Simulation summary

monoclinic HfO2 (P21/c), Lu on Hf's site next to Lu on Hf's site, net spin 1 μB at charge +1 and 0 μB at charge 0 / hybrid DFT (HSE06) (remark: the host also self-traps holes; from an extrapolated curve; such barriers missed their lab check, and real ones can be far lower) / classical thermal barrier for hole capture from the 1D configuration-coordinate model, starting charge state 0: 0.08 eV / hole capture barrier from Marcus theory (initial charge state 0): 0.09 eV
6-layer stack of BN in Ab Ca Ab Bc Ab Bc stacking, stacking written from the bottom layer up, anion sites capitalized / r2SCAN+rVV10 (remark: not checked against measurements) / valence band edge E_v relative to the upper vacuum level (at fractional position 0.95 along the line from Γ to K): -5.894 eV / VBM weight on layer 1 from the bottom: 14 % / VBM weight on layer 2 from the bottom: 79 % / VBM weight on layer 3 from the bottom: 7 % / VBM weight on layer 4 from the bottom: 0.00 % / VBM weight on layer 5 from the bottom: 0.00 %
C on Ga's site with added H near the interface of Al2O3 on GaN(0001), 5.9 Å from the Al2O3/Ga-face GaN(0001) interface (interface 1), on the GaN side / hybrid DFT (HSE06) (remark: one site in one model; the passivant doesn't stay bonded at the defect) / total spin magnetization in charge state +1: 1 Bohr magnetons / peak single-atom spin from Hirshfeld population analysis, on C, in the +1 charge state: 0.45 Bohr magnetons
decomposition of AlH(CH3)2* to AlH(CH3)* + CH3* on the (110) face of RhAl terminated by both aluminum and rhodium and carrying 15.8 Al adatoms per square nanometer, A = 1.01 nm² / harmonic transition-state theory on rev-vdW-DF2 (remark: this method missed its lab check on clean surfaces' barriers; the surface itself rearranges; an adsorbed state may be short-lived) / 300 °C reverse rate constant per site at unit coverages, log10(k/s⁻¹): 10.4
polar Pca2₁ Hf0.5Zr0.5O2 containing Gd on 12.5% of cation sites together with compensating O-site vacancies on 3.12% of O sites, (111) epitaxial film, biaxial strain of 0%, alloy modelled by one Hf14Zr14Gd4O62 SQS, spatially uniform switching by oxygen transit through the metal planes, via Pbcm / DFT (r2SCAN) (remark: the same calculation in r2SCAN+rVV10 missed its lab check; real films switch at far lower fields) / intrinsic coercive field from the maximum slope of the switching path, forward: 22.5 MV/cm / intrinsic E_c from the steepest slope of the path (backward): 29.3 MV/cm
H diffusion along the symmetrical [1-10] tilt boundary (Σ = 3, (111) boundary plane) in face-centred cubic Cu / DFT (PBEsol) (remark: the same calculation in r2SCAN missed its lab check) / H interstitial migration barrier along [1-10]: 0.40 eV / H interstitial migration barrier along [11-2]: 0.40 eV
a free-standing (111) film of 5 cation layers cut from polar orthorhombic (Pca21) Hf0.5Zr0.5O2, polar axis c, Hf and Zr in alternate planes, with 4 HF taken up on each face per 45 Å² cell / r2SCAN+rVV10 (remark: not checked against measurements; some molecules are loosely bound and turn easily; sensitive to the arrangement of H) / ΔE_vac (P+ surface minus P− surface): -2.48 eV / shift in bulk-based ionization potential from the bare-slab value (averaged over both surfaces): 0.33 eV
layered hexagonal (held flat) ZnO with Be on 8.33% of the cation sites, clamped to the wurtzite phase's (0001) plane at -2% biaxial strain, one quasi-random Zn44Be4O48 cell / DFT (r2SCAN) (remark: not checked against measurements) / relative energy with respect to the wurtzite film: 316.4 meV per formula unit
the reaction Ru(acac)3* → Ru(CH3C(O)CHC(CH2)O)(acac)2* + H* on Ru(0001) precovered with 5.0 CH3 per nm², 1.59 nm² cell, acac: acetylacetonate / RPBE//rev-vdW-DF2 (remark: any barrier to entering the layer is left out) / E_TS relative to the gas-phase reactant: 3.48 eV
dinickel silicide (Pnma), interstitial Cl (Cl_i) diffusion, fastest diffusion direction [010], 1 bar Cl2, dilute limit assumed, compound formation neglected / RPBE + harmonic transition-state theory on rescaled r2SCAN geometries and vibrations (remark: not checked against measurements; the small cell strains the interstitial, raising its energy; the small cell strains the saddle, raising its energy; an unconverged hop may be higher) / log₁₀ of the permeability Φ (atoms m⁻¹ s⁻¹) at 100 °C: -68.0 / log₁₀ of the permeability Φ (atoms m⁻¹ s⁻¹) at 400 °C: -30.0 / log₁₀ of the permeability Φ (atoms m⁻¹ s⁻¹) at 800 °C: -12.2
diamond(111), with one H on each top C atom, ordered monolayer of the alkene C6H12 (C-H* + R-CH=CH2 → C-CH2CH2R*, R = butyl), 4.56 molecules per nm², 1 per cell / rev-vdW-DF2 (remark: not checked against measurements) / SAM formation energy per molecule vs the unfunctionalized surface and gas-phase precursor (negative if exothermic): -0.66 eV / area-normalized reaction energy with respect to the uncoated substrate and the vapor (negative values favorable): -3.0 eV/nm²
unsupported 6-cation-layer Hf0.5Zr0.5O2 (001) slab cleaved from the monoclinic P21/c phase, planes alternating Hf and Zr, 2×1 in-plane supercell, unpassivated, 1 Zn substituting Hf plus 1 O vacancy per 53 Å² surface cell, dopants mid-film / r2SCAN+rVV10 (remark: not checked against measurements; its sign can depend on which middle layer the dopants took) / change in the vacuum-level step ΔE_vac due to doping (high-E_vac minus low-E_vac surface, labeled before doping): 0.26 eV
a-ZrO2/a-Al2O3 interface with a nearby oxygen vacancy, site in the amorphous Al2O3 film, 0.1 Å off interface 1, bonds to 2 aluminum and 1 zirconium / hybrid DFT (HSE06) (remark: one site in one model; a metastable level; the glass itself may hold the carrier; includes a wider rearrangement of the stack; not converged with the cell's size; a lower structure may be missing; this method missed its lab check) / thermodynamic transition level ε(+2/+1) relative to the valence band maximum of amorphous ZrO2: 4.72 eV / E_CBM(a-ZrO2) − ε(+2/+1): 0.34 eV / thermodynamic transition level ε(+2/+1) relative to the valence band maximum of amorphous Al2O3: 4.77 eV / E_CBM(a-Al2O3) − ε(+2/+1): 0.67 eV
the gas-phase ligand exchange MgCp2 + Al(CH3)3 → Mg(CH3)Cp + Al(CH3)2Cp / ωB97M-V on a saddle from the learned potential OrbMol-v2 (remark: not checked against measurements; DFT didn't confirm this saddle) / electronic energy of the transition structure in step 1 of the 2-step singlet mechanism referenced to the isolated reactants: -18.9 kJ/mol
gallium monoarsenide, Os substituting for Ga, net magnetization 1 μB (q = 0), 2 μB (q = -1) / hybrid DFT (HSE06) (remark: the spin is unsure) / (0/1-) acceptor level above the valence band: 1.22 eV / (0/1-) acceptor level below the conduction band: 0.13 eV
β-phase Si3N4(0001) (areal densities: OH 6.0 nm⁻², NH 6.0 nm⁻²), ordered monolayer of the aminosilane C10H16F9NSi (O-H* + R-SiMe2(NMe2) → O-SiMe2R* + HNMe2, R = 1H,1H,2H,2H-perfluorohexyl), molecular coverage 2 nm⁻², 1 per periodic cell / rev-vdW-DF2 (remark: not checked against measurements; the uncoated surface has a lower, rebuilt form) / SAM formation energy per molecule vs the unfunctionalized surface and gas-phase precursor (negative if exothermic): -1.17 eV / area-normalized reaction energy with respect to the uncoated substrate and the vapor (negative values favorable): -2.3 eV/nm²
amorphous In-Zn-O with In:Zn = 1:1, O atom (bonded to 3 In; 3.63 Å from the defect) at an O vacancy (charge +2; the missing O was bonded to 3 In and 1 Zn; nearest metals Zn at 1.8 Å, In at 2.5 Å, In at 2.7 Å, In at 2.7 Å and Zn at 3.0 Å) / DFT (r2SCAN) (remark: not checked against measurements; a learned potential made the glass; includes a lasting rearrangement of the glass; without the cell's charged background, about 0.2 eV higher per unit of positive charge; with the core hole its sign may differ) / O 1s BE shift (initial state only) vs. mean O BE of the defect-free film: -0.33 eV / O 1s BE shift (initial state only, same atom, defective minus pristine): -0.22 eV
(101)-oriented alpha-cristobalite SiO2 with 4.9 Q3 Si-OH surface sites per nm², band of the antisymmetric Mo-Cl stretch of Cl bonded to Mo (one mode per cell) at the reacting site before the step O-MoCl4* + SiH4 → O-MoHCl3* + SiH3Cl (earlier: MoCl5 binds at O-H and loses Cl as HCl), simulation cell of 1.6 nm² / rev-vdW-DF2 (remark: not checked against measurements) / IR intensity per cell with the field normal to the surface: 1.1 km/mol
indium monophosphide, In vacancy paired with Si substituting for In, charge -1, spin 1/2, about C1 symmetry, nucleus: P with 4 In at 2.56 to 2.60 Å, 4.05 Å from the atom with the most spin / DD-PBE0 on HSE06 geometries / net spin within the atom's Voronoi cell: 0.043 electrons
zinc-blende SiGe (F-43m), Co on Si's site, an ordered alloy, charge -1, spin 1, about Cs symmetry, nucleus: Ge with 3 Si at 2.39 to 2.41 Å and 1 Co at 2.41 Å, 2.41 Å from the atom with the most spin / PBEsol on HSE06 geometries (remark: rough, as it's sensitive to the k-mesh; the isotropic part lacks core polarization) / isotropic component of the germanium-73 hyperfine tensor: 5.22 MHz / anisotropic ⁷³Ge hyperfine coupling constant b (A∥ = a + 2b): 0.98 MHz
4H-SiC (P63mc), F on C's site, 4H polytype, hexagonal (h) C site, charge +1, F relaxed off the site / HSE06 (partly with r2SCAN force constants) + T-matrix (remark: not checked against measurements; the defect's scattering is probably a little low; a charged defect's resonance can depend on the cell's size; from a small supercell, whose images affect the defect strongly) / lowest frequency of resonant phonon scattering, identified from phase shifts, sharp or broad: 4.0 THz
a single Pd adatom on Si(111), with one F on each top Si atom / r2SCAN+rVV10 (remark: the adatom is metastable, as it's lower once it enters or rearranges the surface; it lies within the top layers, so is no ordinary adatom; an idealized termination) / closest Si separation at the energetically most favourable adsorption site: 2.38 Å / perpendicular height over the clean surface's highest atom, in the most favorable site: -1.46 Å / abs(μ_spin) on the adatom (Hirshfeld, lowest site): 0.00 Bohr magnetons
hafnium diboride (P6/mmm), Ca substituting for Hf / optB86b-vdW on r2SCAN geometries (remark: not checked against measurements; may not be converged with the cell's size) / heat of solution of calcium (references: bulk Ca and bulk Hf): 2.29 eV
interstitial Co in amorphous GeSe, averaged over cells with only the lowest-energy site of each counted / HSE06 on r2SCAN geometries (remark: not checked against measurements; a learned potential made the glass; an electronic state is unsure) / (3+/2+) triple donor level above the valence band: 0.09 eV / (2+/0) transition level above the valence band: 0.42 eV / (0/1-) acceptor level above the valence band: 0.84 eV